Simulation summary

According to PBE0-D3(BJ)/SMD//B3LYP-D4 with no outer waters, the conversion of aqueous [Ni(H2O)6]²⁺ to [Ni(HO2)(H2O)5]⁺ by uptake of HO2⁻ and loss of H2O (ligand, in any protonation state: peroxide) (remark: the same calculation in ωB97M-V/SMD missed its lab check; the method's mean absolute error on like measurements is 8.8 log units) has a log K for binding at 25 °C of 11.5. At the PBEsol on HSE06 geometries level, O-site N adjacent to Si-site Mg in low quartz (silicon(IV) oxide) (charge +2, spin 1/2, about C1 symmetry, nucleus: Si with 4 O at 1.59 to 1.70 Å, 2.71 Å from the atom with the most spin) (remark: the isotropic part lacks core polarization) shows a ²⁹Si isotropic hyperfine coupling constant of -17.4 MHz and an anisotropic part b of the silicon-29 hyperfine interaction (where A∥ = a + 2b) of -1.89 MHz. At the B2GP-PLYP-D3(BJ)//ωB97X-D3(BJ) level, the gas-phase ion-pair dissociation e⁻ + RuO2 → RuO⁺ + O⁻ + e⁻ (remark: not checked against measurements; a ground state's spin is unsure) shows a thermodynamic threshold (T = 0 K) of 12.64 eV. According to scalar-relativistic r²SCAN, an isolated Sc⁰–Hg⁰ atom pair (lowest-energy state found, zero impact parameter, as a function of c.m. collision energy) (remark: not checked against measurements) has a minimum approach distance at an energy of 1 eV of 2.254 Å, a minimum approach distance at an energy of 3 eV of 2.028 Å, a minimum approach distance at an energy of 10 eV of 1.727 Å, a minimum approach distance at an energy of 30 eV of 1.432 Å, a minimum approach distance at an energy of 100 eV of 1.126 Å and a minimum approach distance at an energy of 300 eV of 0.876 Å. According to r²SCAN+rVV10, an SnS-type monolayer of GeS (at +4% strain along the zigzag axis with the other axis held, relaxed from a polar start) (remark: not checked against measurements) has a theoretical electronic band gap of 2.13 eV. At the RPBE level, Si dangling bond back-bonded to two N and one O near the Si2N2O/Si(001) interface (3.5 Å into the amorphous Si2N2O from interface 1, total charge 0, reaction: Si-H + HF → Si-F + H2) (remark: one path at one site in one model; not checked against measurements) shows an IS energy vs. isolated neutral passivated site + HF(g) of 0.56 eV, a saddle-point energy measured from the neutral passivated site and a gas-phase HF molecule at infinite separation of 1.90 eV and a reaction energy at infinite separation of reactants and products of -0.95 eV. At the r2SCAN level, an O atom (neighbours Ga at 1.82 Å (which has 4 O), In at 2.05 Å (5 O), In at 2.25 Å (4 O); 3.21 Å from the defect) at an O vacancy holding one H (charge -1; as H on metal; the missing O was bonded to 2 In and 1 Ga; nearest metals In at 1.9 Å, Ga at 1.9 Å, In at 2.1 Å, Zn at 3.9 Å and Zn at 3.9 Å) in amorphous InGaZnO4 of low density (5.53 g/cm³) (remark: not checked against measurements; a learned potential made the glass; metals trap two of the electrons, and in HSE06 such forms are almost never as stable as charge +1; without the cell's charged background, about 0.2 eV higher per unit of positive charge; with the core hole its sign may differ) shows an O 1s XPS binding energy shift (initial-state approximation) referenced to the mean of all O sites in the defect-free film of -0.53 eV and an initial-state oxygen 1s core-electron binding energy minus that of the same atom without the defect of -0.49 eV. At the DD-r²SCAN level, interstitial C in beta-Ga2O3 (space group C2/m) (net spin 0 μB at charge +4 and 1 μB at charge +3) (remark: one charge is never the lowest (negative U); the host also self-traps holes; such values missed their lab check) shows a vertical PL energy, valence band hole captured by the defect at q = +3 of 0.94 eV. According to r²SCAN+rVV10 in VASP, SiHMe(OEt)2 adsorbed on hydroxylated α-Al2O3(0001), with 15.3 bridging OH per nm² (associative (non-dissociative) adsorption at 0.73 nm⁻²) (remark: not checked against measurements) has an adsorption energy, defined as E(adsorbate/surface) − E(surface) − E(free adsorbate) of -1.09 eV. According to r²SCAN ΔSCF on r²SCAN+rVV10 geometries, an F atom (bonded to Si of the surface) of reacted CH2F2 (split into CH2F (on Si) and F (on Si)) on clean NiSi(010) (Pnma setting, b the shortest axis) (adsorbed at a surface density of 0.89 × 10¹⁴ per cm²) (remark: not checked against measurements; the thin slab distorts; the surface is metastable, as it has a lower form; other products may be lower) has a F 1s binding energy shift relative to F bonded to C in gas-phase CH2F2 (work function of the adsorbate-free surface added) of -3.88 eV, a F 1s initial-state shift vs. C-bound F in CH2F2(g), adsorbate-free surface work function added of -0.43 eV and a screening term in ΔEB(F 1s) relative to C-bound F in CH2F2(g), with the adsorbate-free work function φ added to the Fermi-referenced EB of -3.45 eV. At the PBEsol + Landauer transport level, the Σ49 (9-14)[11-2] symmetric tilt grain boundary in bcc Mo (remark: the same calculation in r2SCAN missed its lab check) shows an area-normalized resistance of 0.817 fΩ m², a 1 − T̄ (T̄ = mean electron transmission probability) of 50.6 % and a Landauer conductance per unit area of 0.6199 ×10¹⁵ S/m². According to r²SCAN+rVV10, strontium-doped ZrO2 in the polar Pca2_1 phase, Sr on 3.12% of cation sites with compensating V_O on 1.56% of O sites ((001) film, equibiaxial strain -2%, one SQS realization, cell contents Zr31SrO63) has a mass density of 6.124 g/cm³ and an effective polar phonon frequency of 318 cm^-1.